DFT results

Calculations on CdGeN2 (space group No. 156) (3 GPa) with PBE yield an electronic density of states near the Fermi level (within about 0.2 eV) of 0.124 states/eV per atom.
Calculations on B2 CoAl (using the CoFe cell parameters) with revPBE yield an electronic density of states near the Fermi level (within about 0.2 eV) of 0.383 states/eV per atom and a maximum site-projected spin moment of 0.000 Bohr magnetons.
Calculations on ordered Mo0.5W0.5N (space group No. 164) with LDA yield an electronic density of states near the Fermi level (within about 0.2 eV) of 0.452 states/eV per atom and a mean magnitude of the group velocity on the Fermi surface of 7.188 10⁵ m/s.
With PBEsol, we obtain for 1T'-TaTe2 (biaxially strained by +2.4% in the (001) plane) an electronic density of states near the Fermi level (within about 0.2 eV) of 0.408 states/eV per atom.
With rSCAN, we obtain for ordered HgTe0.5S0.5 (space group No. 123) an electronic density of states near the Fermi level (within about 0.2 eV) of 0.412 states/eV per atom and a mean magnitude of the group velocity on the Fermi surface of 6.412 10⁵ m/s.
With WC, we obtain for La2NiSiO6 (space group No. 123) (remark: not the ground state) an electronic density of states near the Fermi level (within about 0.2 eV) of 0.162 states/eV per atom, a spin polarisation near the Fermi level of -49.83 % and a maximum site-projected spin moment of 0.511 Bohr magnetons.
Calculations on HfTaN2 (space group P-6m2) with PBE yield an electronic density of states near the Fermi level (within about 0.2 eV) of 0.331 states/eV per atom.
Calculations on AlCu (space group No. 129) (using the NiCu cell parameters) with r2SCAN yield an electronic density of states near the Fermi level (within about 0.2 eV) of 0.317 states/eV per atom and a mean magnitude of the group velocity on the Fermi surface of 8.696 10⁵ m/s.
Calculations on Pd6GeSi2 (space group No. 189) with PBE+SOC yield an electronic density of states near the Fermi level (within about 0.2 eV) of 0.214 states/eV per atom.
Calculations on YHF (space group F-43m) (at 12 GPa) with PW91+U yield an electronic density of states near the Fermi level (within about 0.2 eV) of 0.379 states/eV per atom and a mean magnitude of the group velocity on the Fermi surface of 4.663 10⁵ m/s.
With revPBE, we obtain for ordered Sn0.375Si0.625 (space group No. 156) (using the Ge3Si5 cell parameters) an electronic density of states near the Fermi level (within about 0.2 eV) of 0.235 states/eV per atom.
Calculations on LiLaCdP2 (space group Pmmm) (at 5 GPa) with r2SCAN yield an electronic density of states near the Fermi level (within about 0.2 eV) of 0.185 states/eV per atom.
Calculations on CoSi2 (space group No. 164) (using the CoGe2 cell parameters) with SCAN yield an electronic density of states near the Fermi level (within about 0.2 eV) of 0.568 states/eV per atom, a spin polarisation near the Fermi level of -50.18 % and a maximum site-projected spin moment of 0.974 Bohr magnetons.
Calculations on Li2NiIn (space group No. 216) with PBE yield an electronic density of states near the Fermi level (within about 0.2 eV) of 0.456 states/eV per atom and a mean magnitude of the group velocity on the Fermi surface of 6.917 10⁵ m/s.
Calculations on Pb2CGe (space group No. 160) with PBEsol yield an electronic density of states near the Fermi level (within about 0.2 eV) of 0.227 states/eV per atom.
Calculations on ScAl (space group No. 227) with rev-vdW-DF2 (remark: doubtful) yield an electronic density of states near the Fermi level (within about 0.2 eV) of 1.270 states/eV per atom.